DFT results

formula; space group; case; theory; remark; result
indium gallium zinc oxide; P2/m, monoclinic; hydrogen-vacancy pair (H(i)–V(Zn)), Ga and Zn ordered in rows, charge 0, spin 1/2, about C1 symmetry, nucleus: O with 1 Ga at 1.89 Å and 1 Zn at 2.00 Å, with the most spin; r2SCAN on HSE06 geometries; "this charge is never the stable one; in a test radical the isotropic part was over 25% off the all-electron value"; "isotropic hyperfine parameter a for ¹⁷O -94.9 MHz; anisotropic ¹⁷O hyperfine coupling constant b (A∥ = a + 2b) -118 MHz"
Y in place of Hf paired with a vacancy of O at the 180° domain wall on (010) in polar orthorhombic (Pca21) Hf0.5Zr0.5O2; -; with the tetragonal pattern kept and the polar layers in register, cations ordered in planes that alternate along c, charge +1, defect at (0, 0, 0) and (-0.25, -0.25, 0.25) of the non-polar parent's cell, 3-fold O site, one defect per 53 Å² of wall; HSE06 on r2SCAN+rVV10 geometries; "not checked against measurements; the wall slides freely from some places; uncorrected for its images' field, which can attract the wall"; defect–domain-wall binding energy (positive = attractive) 1.067 eV
gas-phase dissociative ionization e⁻ + iPr-fmd → (CH3)2CHNCHNC(CH3)2⁺ + H + 2 e⁻; -; parent molecule: the neutral radical of the N,N'-diisopropylformamidinato ligand; PBE0-D3(BJ)//ωB97X-D3(BJ); not checked against measurements; 0 K thermochemical threshold energy 9.34 eV
reaction RuCp2(g) + 25/3 O3(g) → Ru(s) + 10 CO2(g) + 5 H2O(g); -; -; optB88-vdW//rev-vdW-DF2; this method missed its lab check, putting depositions too far uphill; "ΔE_elec of reaction -64.25 eV; ΔG_rxn (200 °C, each gas at 1 bar) -67.63 eV; ΔG_rxn (300 °C, each gas at 1 bar) -68.43 eV; ΔG_rxn (400 °C, each gas at 1 bar) -69.21 eV"
gas-phase reaction Mo(cyclo[CH2CHCHCHCHCHCH])(CO)2 + SiH3OH → MoH(cyclo[CH2CHCHCHCHCHCH])(OSiH3)(CO)2; -; "second reactant: a molecular model of a lone silanol, in its smallest model; surface modeled: silica"; PW6B95-D3(BJ)//ωB97X-D3(BJ); not checked against measurements; activation enthalpy at 298 K relative to the separated reactants on the singlet surface 3.4 kJ mol⁻¹
hydroxylated α-cristobalite SiO2(101) with 4.9 single silanols per nm²; -; "reaction O-SiPh(OMe)2* + H2O + H2O → O-SiPh(OH)(OMe)* + MeOH + H2O (co-reactant's ligand exchange; following O-H* + SiPh(OMe)3 → O-SiPh(OMe)2* + MeOH; the grafted Si is bonded to one O of the surface), surface cell area 1.63 nm²"; transition-state theory on rev-vdW-DF2//r2SCAN+rVV10; "r2SCAN+rVV10 missed its lab check on barriers; a higher saddle may lie on the way; the products lie above the transition state"; "log10(k/s⁻¹) from the adsorbed state at 100 °C -5.0; log10(k/s⁻¹) from the adsorbed state at 200 °C -1.5; log10(k/s⁻¹) from the adsorbed state at 300 °C 0.7; log10(k/s⁻¹) from the adsorbed state at 400 °C 2.3"
the reaction Ni(iPr-dad)2* → Ni(CH3CH(CH3)NCHCHNC(CH3)CH3)(iPr-dad)* + H* on Al/Ni-terminated NiAl(110); -; iPr-dad: 1,4-diisopropyl-1,4-diazabutadiene; harmonic transition-state theory on rev-vdW-DF2; this method missed its lab check on barriers; "log10 kf(200 °C) in s⁻¹ 7.1; log10 kf(300 °C) in s⁻¹ 8.0; log10 kf(400 °C) in s⁻¹ 8.7; 300 °C reverse rate constant per site at unit coverages, log10(k/s⁻¹) -1.7; log10 γ at 300 °C, γ = reaction probability per gas-surface collision -0.8"
the gas-phase ion-pair formation e⁻ + Zr(OtBu) → Zr⁺ + OtBu⁻ + e⁻; -; -; CCSD(T)//ωB97X-D3(BJ); "not checked against measurements; an atom's spin-orbit lowering may be too small"; 0 K thermochemical threshold energy 9.86 eV
PdSn; Pnma, orthorhombic; r²SCAN geometry, b < a < c setting; r2SCAN + Boltzmann transport with a constant relaxation time; "this method missed its lab check on Hall coefficients for a constant mean free path; a component's sign depends on the scattering that is assumed"; "ordinary Hall coefficient R0 at 295 K in a weak field parallel to a (negative for electron-like carriers) -0.042 ×10⁻¹⁰ m³/C; ordinary low-field Hall coefficient RH for B ∥ b at 295 K (negative for electrons) -3.67 ×10⁻¹⁰ m³/C; low-field ordinary Hall coefficient RH at 295 K for B ∥ c 0.069 ×10⁻¹⁰ m³/C; directional mean of the ordinary Hall coefficient for ωcτ ≪ 1 at 295 K (RH < 0 for electrons) -1.21 ×10⁻¹⁰ m³/C"
CHC adsorbed on Mo(110) precovered with 6.2 O per nm²; -; 1.12 nm² cell; rev-vdW-DF2; this method missed its lab check on clean surfaces; "ΔEf [CH4(g)/H2(g) reference] 1.74 eV; weakening of adsorption relative to the clean surface (positive if weaker) 0.69 eV"
clean (110) surface of tungsten; -; "reaction Hf(OtBu)4 → Hf(OtBu)3* + OtBu* (Hf(OtBu)4 = tetrakis(tert-butoxo)hafnium) at a full inhibitor layer of butylphosphonic acid (bound by BuPO3H2 → PC4H10O3* + ½ H2; 5.4 per nm²), 1.48 nm² surface unit cell"; r2SCAN+rVV10; "not checked against measurements; a structure isn't fully relaxed; a surface atom is drawn up, over an unknown barrier; the top may be a constrained point on the way into the layer"; "transition-state energy relative to the separated reactants 9.22 eV; shift of the transition-state energy by the inhibitor, inhibited less uninhibited surface, each at its best site 12.12 eV"
fluorinated α-Al2O3(0001) with 15.3 F/nm²; -; reaction AlCl2* + F* + SiCl4(g) → AlCl3* + SiFCl3(g) at a top Al atom (originally bonded to 3 O and 3 F), surface unit cell of 1.37 nm²; r2SCAN+rVV10; "not checked against measurements; a state may be metastable"; reaction energy ΔE for taking up the ligand 0.89 eV
one Sb interstitial in carbon-doped oxide (SiCOH) with one in four bridges being CH2; -; charge state +3, EF at midgap, averaged over the lowest-energy site of each cell; r2SCAN+rVV10 on r2SCAN geometries; "not checked against measurements; the glass is a bond-switching model"; "dissolution energy relative to bulk Sb 9.18 eV; E_sol (ref. free Sb atom) 6.39 eV"
amorphous In-Ga-Zn oxide (In:Ga:Zn = 5:1:6); -; "Ga atom (bonded to 4 O; 3.73 Å from the defect) at interstitial H (charge -1; as H on metal; nearest metals Zn at 1.6 Å, In at 2.0 Å, Zn at 3.0 Å, Ga at 3.1 Å and Zn at 3.2 Å)"; HSE06 on r2SCAN geometries; "such values missed their lab check; a learned potential made the glass; usually not the lowest form at this charge"; NQCC C_Q for Ga-71 23.4 MHz
Ga- and F-doped o-ZrO2 (Pca2₁), Ga on 3.12% of cation sites and F on 1.56% of anion sites; -; zero stress, single Zr31GaO63F SQS, homogeneous polarization switching via Pbcm, O ions crossing the cation planes; r2SCAN+rVV10; "this method missed its lab check; real films switch at far lower fields"; "intrinsic coercive field from the maximum slope of the switching path, forward 12.2 MV/cm; intrinsic switching field from the maximum slope of the energy path, backward 12.2 MV/cm"
amorphous Si3N4 with 4.3 NH2 and 4.3 NH per nm²; -; "reaction [C5H7O2]* + Ru(EtCp)(NC4H4) → EtCp* + [C5H7O2]Ru(NC4H4) (Ru(EtCp)(NC4H4) = (ethylcyclopentadienyl)(pyrrolyl)ruthenium) at a full inhibitor layer of acetylacetone (enol) (bound by Hacac + NH2* → C5H7O2* + NH3; 3.4 per nm²), 1.16 nm² cell, gas at 10 Pa"; transition-state theory on ωB97M-V//r2SCAN+rVV10; "not checked against measurements; from a constrained structure, not a true saddle; its edge-sharing tetrahedra may be unusually reactive; one patch of a glass that a learned potential made; the slab has a lower form; with estimated vibrations"; log10 of the rate constant from the adsorbed state in s⁻¹ at 250 °C -62.7